According to PET-OMAD-S (machine-learned potential), As3 Bi1 Ga4 (#215) has an incompressibility of 55 GPa.

At the DFT (PBEsol) level, N2 Sc1 Ti2 (#71) shows an incompressibility of 182 GPa.

According to PET-MAD-S 1.6 (machine-learned potential), Al2 As4 Ga3 P1 (#160) has an incompressibility of 68 GPa.

At the PET-OMAD-S (machine-learned potential) level, Zr3In (Pm-3n) shows an incompressibility of 94 GPa.

At the HSE06 hybrid DFT level, Ag2 Cu3 Ni1 (#164) shows an incompressibility of 118 GPa.

According to DFT (PBEsol), Al2 Hf1 Mg1 (#123) has an incompressibility of 94 GPa.

According to PET-OMat-S (machine-learned potential), Pd1 S2 V1 (#187) has an incompressibility of 107 GPa.

At the SevenNet-0 (machine-learned potential) level, Al3 Ca2 Ge1 (#187) (remark: doubtful: it relaxed to a cell whose proportions differ from the given one's by over 8%) shows an incompressibility of 38 GPa.

According to SevenNet-l3i5 (machine-learned potential), Hf2 Ru1 W1 (#123) has an incompressibility of 168 GPa.

At the r2SCAN meta-GGA level, C3 Si2 Ti1 (#156) shows an incompressibility of 202 GPa.

At the HSE06 hybrid DFT level, Hf1 V1 W2 (#216) shows an incompressibility of 222 GPa.

According to r2SCAN meta-GGA, Pb3 S2 Se1 (#164) has an incompressibility of 56 GPa.

According to DFT (PBEsol), Cd3 F1 I2 P1 (#6) has an incompressibility of 21 GPa.

According to DFT (PBEsol), Cu1 In3 P2 S2 (#115) has an incompressibility of 70 GPa.

At the PET-OMat-S+D3(BJ) (machine-learned potential) level, MgGa2Se4 (R-3m) shows an incompressibility of 30 GPa.

According to DFT (PBEsol), LuTi2InC (P4/mmm) has an incompressibility of 131 GPa.

At the PET-OMat-S (machine-learned potential) level, Cu4 In2 Ti1 Zr1 (#123) shows an incompressibility of 114 GPa.

At the MACE-MPA-0 (machine-learned potential) level, K2BaO2 (P-3m1) shows an incompressibility of 29 GPa.

According to DFT (PBEsol), Rh3NiGa2 (P-3m1) has an incompressibility of 222 GPa.

According to DFT (PBEsol), As1 Ca4 Cl1 S2 (#139) has an incompressibility of 51 GPa.

According to rVV10, S7 Se1 W3 Zr1 (#156) has an incompressibility of 48 GPa.

According to r2SCAN meta-GGA, rock-salt InN (#225) has an incompressibility of 186 GPa. When it is measured, the bulk modulus is 170 GPa (rocksalt).

At the DFT (PBEsol) level, PbSn2ZnS4 (Cm) shows an incompressibility of 35 GPa.

At the DFT (PBEsol) level, Al1 Hf1 Pd2 Sr1 (#119) shows an incompressibility of 87 GPa.